Simulation summary

[r2SCAN] indium gallium phosphide In3GaP4 (Pmn2_1): volume = 24.3 Å³ per atom
[r²SCAN+rVV10] Ba2Hf2Se5S (P2_1/m): energy of formation = -1.98 eV per atom
[r2SCAN] NaF2(BF4) (P-1): bulk modulus = 23 GPa
[r²SCAN+rVV10] Tl4GeS4 (Cc): energy of formation = -0.50 eV per atom